Calculated properties

r2SCAN gives Fe1 H1 Si1 Y1 (P4/nmm) a density of 5.12 g/cm^3, a decomposition energy ΔEd (compound minus competing phases) of 18 meV atom⁻¹, an atomization energy per atom of 4.59 eV atom⁻¹ and a DOS(EF) of 0.06 per eV per atom.
r2SCAN gives Ba2 Fe1 Mn1 O12 Sb1 Sr2 W1 (P42) a density of 6.58 g/cm^3, a decomposition energy ΔEd (compound minus competing phases) of 70 meV atom⁻¹ and an atomization energy per atom of 5.53 eV atom⁻¹.
r2SCAN predicts that Al1 C4 Cr5 (P63/mmc) has a density of 5.58 g/cm^3, an atomization energy per atom of 5.15 eV atom⁻¹ and a DOS(EF) of 0.648 per eV per atom.
r2SCAN gives Ba2 Ge3 Li1 (P6/mmm) a density of 4.93 g/cm^3, a decomposition energy ΔEd (compound minus competing phases) of 31 meV atom⁻¹, an atomization energy per atom of 3.52 eV atom⁻¹ and a DOS(EF) of 0.35 per eV per atom.
r2SCAN gives C1 Cr1 Mo1 Ta1 (P4/nmm) a density of 10.81 g/cm^3, a decomposition energy ΔEd (compound minus competing phases) of 14 meV atom⁻¹, an atomization energy per atom of 6.51 eV atom⁻¹ and a DOS(EF) of 0.20 per eV per atom.
r2SCAN gives ordered Zr0.75Ti0.25N (R-3m) a density of 6.86 g/cm^3, a decomposition energy ΔEd (compound minus competing phases) of 48 meV atom⁻¹, an atomization energy per atom of 7.02 eV atom⁻¹ and a DOS(EF) of 0.34 per eV per atom.
r2SCAN+rVV10 predicts that As2 Cu2 Zn1 (I4/mmm) has a density of 7.10 g/cm^3, a decomposition energy ΔEd (compound minus competing phases) of 277 meV atom⁻¹, an atomization energy per atom of 3.06 eV atom⁻¹ and a DOS(EF) of 0.43 per eV per atom.
r2SCAN+rVV10 predicts that Bi2 Ge1 Mg1 (P-3m1) has a density of 6.57 g/cm^3, a decomposition energy ΔEd (compound minus competing phases) of 275 meV atom⁻¹, an atomization energy per atom of 2.60 eV atom⁻¹ and a DOS(EF) of 0.30 per eV per atom.
r2SCAN predicts that Al3 Lu1 O6 (P21/c) (no spin) has a density of 6.16 g/cm^3 and an atomization energy per atom of 6.65 eV atom⁻¹.
r2SCAN+rVV10 predicts that Ag2SbXeF11 (C2/c) has a density of 4.89 g/cm^3, a decomposition energy ΔEd (compound minus competing phases) of -1 meV atom⁻¹ and an atomization energy per atom of 2.94 eV atom⁻¹.
r2SCAN predicts that Co8 Mn1 (I4/mmm) has a density of 8.71 g/cm^3, a decomposition energy ΔEd (compound minus competing phases) of 44 meV atom⁻¹, an atomization energy per atom of 4.57 eV atom⁻¹ and a DOS(EF) of 0.59 per eV per atom.
r2SCAN+rVV10 predicts that Zn3InAsTe3 (Pmm2) has a density of 5.67 g/cm^3, a decomposition energy ΔEd (compound minus competing phases) of 14 meV atom⁻¹ and an atomization energy per atom of 2.76 eV atom⁻¹.
r2SCAN+U gives AlRuVO5 (P21/c) a density of 5.55 g/cm^3 and a decomposition energy ΔEd (compound minus competing phases) of 32 meV atom⁻¹.
Experiment gives RaI2 (BaI2 type, orthorhombic, Pnma) a density of 5.83 g/cm³ (X-ray diffraction). r2SCAN gives radium iodide (Fm-3m) a density of 5.19 g/cm^3, a decomposition energy ΔEd (compound minus competing phases) of 8 meV atom⁻¹ and an atomization energy per atom of 3.38 eV atom⁻¹.
r2SCAN+rVV10 predicts that Mn1 Se3 Zr1 (P-31c) has a density of 5.42 g/cm^3, a decomposition energy ΔEd (compound minus competing phases) of 33 meV atom⁻¹ and an atomization energy per atom of 4.79 eV atom⁻¹.
r2SCAN+U+rVV10 predicts that CoSnF7 (Pnna) has a density of 4.02 g/cm^3 and a decomposition energy ΔEd (compound minus competing phases) of 49 meV atom⁻¹.
r2SCAN predicts that Cs1 Cu1 Fe2 Se4 (P2) has a density of 4.35 g/cm^3 and an atomization energy per atom of 3.67 eV atom⁻¹.
r2SCAN+rVV10 predicts that AgGeSiTe4 (C2/m) has a density of 5.50 g/cm^3, a decomposition energy ΔEd (compound minus competing phases) of 30 meV atom⁻¹, an atomization energy per atom of 3.20 eV atom⁻¹ and a DOS(EF) of 0.14 per eV per atom.
r2SCAN gives Ag4 Cu5 O10 (P-1) a density of 6.51 g/cm^3, a decomposition energy ΔEd (compound minus competing phases) of 43 meV atom⁻¹, an atomization energy per atom of 3.59 eV atom⁻¹ and a DOS(EF) of 0.39 per eV per atom.
r2SCAN gives Cu2 O6 Ru1 Zr1 (P2/m) a density of 5.76 g/cm^3, a decomposition energy ΔEd (compound minus competing phases) of 163 meV atom⁻¹, an atomization energy per atom of 5.31 eV atom⁻¹ and a DOS(EF) of 0.35 per eV per atom.
r2SCAN+rVV10 predicts that Fe2 Ga4 Mg3 Te12 (I-42m) has a density of 5.06 g/cm^3, a decomposition energy ΔEd (compound minus competing phases) of 58 meV atom⁻¹ and an atomization energy per atom of 3.18 eV atom⁻¹.
r2SCAN predicts that Li6TiSi (P4/nmm) has a density of 1.39 g/cm^3, a decomposition energy ΔEd (compound minus competing phases) of 77 meV atom⁻¹, an atomization energy per atom of 2.50 eV atom⁻¹ and a DOS(EF) of 0.34 per eV per atom.
r2SCAN+U predicts that MgCo2O3 (P4/mmm) has a density of 5.51 g/cm^3 and a decomposition energy ΔEd (compound minus competing phases) of -2 meV atom⁻¹.
r2SCAN+rVV10 predicts that BiScTe3 (R-3m) has a density of 6.46 g/cm^3 and an atomization energy per atom of 3.67 eV atom⁻¹.